Within binary-encounter-Bethe (BEB) theory on G0W0 levels//ωB97X-D3(BJ), gaseous Sn(CF3) (name: (trifluoromethyl)tin) (remark: not checked against measurements) is found to have a peak position of the electron-impact ionization cross section of 85 eV. gaseous IF7 (name: iodine heptafluoride) was studied in binary-encounter-Bethe (BEB) theory on G0W0 levels//ωB97X-D3(BJ) (remark: not checked against measurements), where its peak position of the electron-impact ionization cross section equals 118 eV. gaseous [ZnCl2]2 (name: zinc dichloride dimer) was studied in binary-encounter-Bethe (BEB) theory on G0W0 levels//ωB97X-D3(BJ) (remark: not checked against measurements), where its peak position of the electron-impact ionization cross section equals 80 eV. Within binary-encounter-Bethe (BEB) theory on G0W0 levels//ωB97X-D3(BJ), gaseous SiMeEt (name: ethyl(methyl)silicon) (remark: not checked against measurements) is found to have a peak position of the electron-impact ionization cross section of 64 eV.